DFT results

Within DD-RSH-CAM, SnF3 (Fm-3m) is found to have a calculated bandgap energy of 6.43 eV.